BEEF-vdW run on W3VSe3Te5 [P3m1] finished: magnetization M = 0.07 μB per atom
BEEF-vdW run on ZrTa2Fe3 [No. 123], FM state finished: magnetization M = 0.35 μB per atom
optB88-vdW run on Mn4FePtNi4 [No. 99] finished: magnetization M = 1.95 μB per atom
DFT (r2SCAN) run on K2MoOCl5 [No. 107], uniaxially strained by -1% along [100] finished: magnetization M = 0.11 μB per atom